DFT results

formula & symmetry & system & theory & remark & result & lab value \\
\hline
Heusler LiAg$_2$Sn & - & - & r2SCAN meta-GGA & - & density of states N(E) averaged over approximately E$_F$ ± 0.2 eV 0.228 states/eV per atom; mean magnitude of the group velocity on the Fermi surface 12.29 10⁵ m/s; G$_{VRH}$ 19.77 GPa; E$_{VRH}$ 54.14 GPa; C$_{11}$ 75.76 GPa; C$_{12}$ 65.69 GPa & - \\
Ti2HfCN2 & Immm & at 16 GPa & DFT (PBE) & - & density of states N(E) averaged over approximately E$_F$ ± 0.2 eV 0.315 states/eV per atom & - \\
ordered Co$_2$Hf$_{0.5}$Zr$_{0.5}$Si$_2$ & C2/m & -3% [100] uniaxial strain, lateral dimensions fixed & DFT (PBEsol) & - & density of states N(E) averaged over approximately E$_F$ ± 0.2 eV 0.535 states/eV per atom; E$_{strained}$ − E$_{unstrained}$ 14.60 meV/atom; uniaxial stress σ (positive in tension) -11.76 GPa & - \\
Heusler Co2MnSi & Fm-3m & - & DFT (PBE) & - & density of states N(E) averaged over approximately E$_F$ ± 0.2 eV 0.300 states/eV per atom; mean magnitude of the group velocity on the Fermi surface 5.185 10⁵ m/s; spin polarisation in the vicinity of the Fermi level 99.70 %; largest local magnetic moment (spin contribution) 2.877 μ_B & ordered moment 3.57 μB (Heusler, for Mn) \\
Ir1 O6 Sr2 Ti1 & P4/mmm & - & TPSS & - & density of states N(E) averaged over approximately E$_F$ ± 0.2 eV 0.386 states/eV per atom & - \\
ordered Ge$_{0.75}$Sn$_{0.25}$ & Fm$\bar{3}$m & fixed Ni$_3$Sn cell & PW91 & - & density of states N(E) averaged over approximately E$_F$ ± 0.2 eV 0.420 states/eV per atom; mean magnitude of the group velocity on the Fermi surface 14.61 10⁵ m/s & - \\
Ir1 Pd3 & Pm$\bar{3}$m & - & PW91 & - & density of states N(E) averaged over approximately E$_F$ ± 0.2 eV 1.459 states/eV per atom & - \\
Nb1 S4 W1 & Cm & biaxial ε$_∥$ = +2%, (100) plane & r²SCAN+D3(BJ) & - & density of states N(E) averaged over approximately E$_F$ ± 0.2 eV 0.372 states/eV per atom; E$_{strained}$ − E$_{unstrained}$ 12.45 meV/atom; average in-plane normal stress (+ tensile, − compressive) 5.317 GPa & - \\
Mo1 Ta1 W2 & Cmm2 & fixed TiTaW$_2$ cell & DFT (PBE) & - & density of states N(E) averaged over approximately E$_F$ ± 0.2 eV 0.406 states/eV per atom; mean magnitude of the group velocity on the Fermi surface 6.979 10⁵ m/s & - \\
Mn2 Re1 Sn1 & Fm$\bar{3}$m & - & revPBE & doubtful & density of states N(E) averaged over approximately E$_F$ ± 0.2 eV 0.833 states/eV per atom; mean magnitude of the group velocity on the Fermi surface 2.403 10⁵ m/s & - \\
C1 Ge3 Si2 Sn2 & R3m & external pressure of 3 GPa & DFT (PBEsol) & - & density of states N(E) averaged over approximately E$_F$ ± 0.2 eV 0.260 states/eV per atom & - \\
Al4 As2 N1 P1 & P$\bar{4}$2m & fixed Ga$_4$NPAs$_2$ cell & DFT (PBEsol) & doubtful & density of states N(E) averaged over approximately E$_F$ ± 0.2 eV 0.034 states/eV per atom & - \\
Nb1 Si4 Ti2 V1 & Pmmm & biaxial ε$_∥$ = -1.5%, (001) plane & r2SCAN meta-GGA & - & density of states N(E) averaged over approximately E$_F$ ± 0.2 eV 0.551 states/eV per atom & - \\
Ru4 Ta3 Ti1 & Cmmm & - & DFT (PBEsol) & - & density of states N(E) averaged over approximately E$_F$ ± 0.2 eV 0.939 states/eV per atom & - \\
C1 Si1 & Cm & - & GFN1-xTB (tight binding) & doubtful: it relaxed to a cell whose proportions differ from the given one's by over 8% & density of states N(E) averaged over approximately E$_F$ ± 0.2 eV 0.328 states/eV per atom & - \\
N3 Nb1 Zr2 & P$\bar{3}$m1 & - & DFT (PBE) & - & density of states N(E) averaged over approximately E$_F$ ± 0.2 eV 0.368 states/eV per atom & - \\
SiSn & R3m & - & DFT-LDA & - & density of states N(E) averaged over approximately E$_F$ ± 0.2 eV 0.133 states/eV per atom & - \\
As1 Bi3 Nb2 Ta2 & C2 & biaxial ε$_∥$ = -2%, (001) plane & DFT-LDA & - & density of states N(E) averaged over approximately E$_F$ ± 0.2 eV 0.262 states/eV per atom; average in-plane normal stress (+ tensile, − compressive) -7.280 GPa & - \\
Al2 Ni1 & Immm & (001) biaxial strain, ε$_∥$ = -2.4%, ε$_⊥$ = 0 & r2SCAN meta-GGA & - & density of states N(E) averaged over approximately E$_F$ ± 0.2 eV 0.249 states/eV per atom; mean magnitude of the group velocity on the Fermi surface 7.515 10⁵ m/s; E$_{strained}$ − E$_{unstrained}$ 14.72 meV/atom; average in-plane normal stress (+ tensile, − compressive) -7.739 GPa & - \\
C3 Ge5 & P3m1 & - & LAK & - & density of states N(E) averaged over approximately E$_F$ ± 0.2 eV 0.184 states/eV per atom & - \\
Ti3Sb & Pm-3n & - & DFT (PBE) & - & density of states N(E) averaged over approximately E$_F$ ± 0.2 eV 1.705 states/eV per atom & - \\
C1 Ta1 & P6$_3$/mmc & - & revPBE & - & density of states N(E) averaged over approximately E$_F$ ± 0.2 eV 0.416 states/eV per atom; mean magnitude of the group velocity on the Fermi surface 4.736 10⁵ m/s & - \\
N2 Ta1 Ti1 & P$\bar{6}$m2 & external pressure of 2 GPa & DFT-LDA & - & density of states N(E) averaged over approximately E$_F$ ± 0.2 eV 0.426 states/eV per atom; mean magnitude of the group velocity on the Fermi surface 3.961 10⁵ m/s & - \\
Ni1 Pd1 & P$\bar{3}$m1 & - & DFT (PBEsol) & - & density of states N(E) averaged over approximately E$_F$ ± 0.2 eV 2.010 states/eV per atom; mean magnitude of the group velocity on the Fermi surface 1.965 10⁵ m/s; spin polarisation in the vicinity of the Fermi level -75.22 %; largest local magnetic moment (spin contribution) 0.848 μ_B & - \\